Computed values

BaCu2SnSeS3 [P1] was studied in r2SCAN+rVV10 (remark: without LO-TO splitting), where its top zone-centre optical mode equals 371 1/cm.
Within r2SCAN+U, Y2NiB4O10 [P21/c] is found to have a B rms displacement from equilibrium along a, ⟨u_a²⟩^(1/2), at 298 K of 0.057 Å, a u_rms(B) along b at 298 K of 0.060 Å, a r.m.s. amplitude of thermal vibration of B along the c-axis at T = 298 K of 0.058 Å, an O rms displacement from equilibrium along a, ⟨u_a²⟩^(1/2), at 298 K of 0.060 Å, a u_rms(O) along b at 298 K of 0.065 Å and a r.m.s. amplitude of thermal vibration of O along the c-axis at T = 298 K of 0.061 Å.
Within DFT (r2SCAN), CuAlSnS4 [Imma] (temp. 300 K) is found to have a phonon thermal conductivity of 6.3 W/mK, a lattice thermal conductivity κ_pure of isotopically pure material of 6.4 W/mK, a κ_lat (grain size 100 nm) of 3.1 W/mK, a lattice heat diffusivity of 3.2 mm²/s, an isochoric heat capacity per unit volume of 1.95 MJ/(m³ K) and a heat-capacity-weighted anharmonic linewidth (% of frequency) of 2.4.
Ag(NO3)2 [C2/c] was studied in r2SCAN+rVV10, where its shortest N–O distance equals 1.21 Å and its shortest Ag–O distance equals 2.16 Å.
calcite-type nickel(II) carbonate (temp. 600 K) was studied in r2SCAN+U, where its third- to second-order force ratio F_3/F_2 in percent at classical thermal displacements equals 17, its 4ph percentage of the scattering rate of heat-carrying modes equals 13 and its coherences' conductivity κ_C as a percentage of total lattice thermal conductivity equals 6.
TeO3 [Pnna] was studied in DFT (r2SCAN), where its mean vibrational wavenumber of the Te sublattice equals 251 1/cm and its mean vibrational wavenumber of the O sublattice equals 476 1/cm.
Within r2SCAN with spin–orbit coupling, holes in calcium titanium oxide [Cmcm] is found to have an absolute Seebeck coefficient S(T = 600 K) at doping level N = 1e+18 cm⁻³ of 726 μV/K, an absolute Seebeck coefficient S(T = 600 K) at doping level N = 1e+19 cm⁻³ of 528 μV/K, an absolute Seebeck coefficient S(T = 600 K) at doping level N = 1e+20 cm⁻³ of 331 μV/K and an absolute Seebeck coefficient S(T = 600 K) at doping level N = 1e+21 cm⁻³ of 150 μV/K.
MgCuSn [F-43m] was studied in DFT (r2SCAN), where its energy below which phonons contribute half of the electrical resistivity at 77 K equals 14 meV.
Holes in chalcopyrite BeSiN2 [I-42d] was studied in HSE06 with spin–orbit coupling, where its absolute Seebeck coefficient S(T = 300 K) at doping level N = 1e+18 cm⁻³ equals 704 μV/K, its absolute Seebeck coefficient S(T = 300 K) at doping level N = 1e+19 cm⁻³ equals 506 μV/K, its absolute Seebeck coefficient S(T = 300 K) at doping level N = 1e+20 cm⁻³ equals 310 μV/K and its absolute Seebeck coefficient S(T = 300 K) at doping level N = 1e+21 cm⁻³ equals 128 μV/K.
Within r2SCAN with spin–orbit coupling, mobile electrons in stibnite-type bismuth trisulfide (remark: The undoped crystal's own electrons and holes change the coefficient by 10 μV/K or more up to 10¹⁸ per cm³ at 900 K, and the second set's often at heavier doping and lower temperature too. Those values hang on the gap, and on giving electrons and holes the same relaxation time. r2SCAN usually makes a gap too narrow. HSE06 gives these bands a gap of 1.46 eV) is found to have a peak thermoelectric power factor per relaxation time at 300 K of 4.9 ×10¹⁰ W/(m K² s), a peak thermoelectric power factor per relaxation time at 600 K of 10 ×10¹⁰ W/(m K² s) and a peak thermoelectric power factor per relaxation time at 900 K of 15 ×10¹⁰ W/(m K² s).
Within HSE06 with spin–orbit coupling, holes in Cd2OSe [I-42d] is found to have an absolute Seebeck coefficient S(T = 300 K) at doping level N = 1e+18 cm⁻³ of 565 μV/K, an absolute Seebeck coefficient S(T = 300 K) at doping level N = 1e+19 cm⁻³ of 370 μV/K, an absolute Seebeck coefficient S(T = 300 K) at doping level N = 1e+20 cm⁻³ of 192 μV/K and an absolute Seebeck coefficient S(T = 300 K) at doping level N = 1e+21 cm⁻³ of 76 μV/K.
Within DFT (r2SCAN), YNiAl4Ge2 [R-3m] is found to have a square root of the per-axis mean-square displacement (MSD) of Y at 0 K of 0.039 Å, a square root of the per-axis mean-square displacement (MSD) of Ni at 0 K of 0.039 Å, a square root of the per-axis mean-square displacement (MSD) of Al at 0 K of 0.052 Å and a square root of the per-axis mean-square displacement (MSD) of Ge at 0 K of 0.040 Å.